Calculations on a two-dimensional structure of hafnium zirconium sulfide HfZrS₄ with LDA yield an ionization potential of 6.52 eV. Calculations on the barium strontium tin oxide BaSr₂Sn₃O₉ in P4/mmm (-3% biaxial strain parallel to (001)) with rigid-ion Morse (force field) yield an energy relative to the unstrained cell of 26.69 meV/atom and a mean in-plane stress, positive in tension of -11.11 GPa. With PBEsol, we obtain for GaAl₃As₃Sb in Ima2 a density of 4.226 g/cm³, a mean distance to the nearest neighbour of 2.486 Å, a lattice constant a of 8.202 Å, a lattice constant b of 8.206 Å and a lattice constant c of 11.61 Å. Calculations on a two-dimensional structure of indium gallium selenide In₃Ga₅Se₈ (biaxially strained in plane by +2%) with LDA yield a mean electron effective mass of 0.14 electron masses.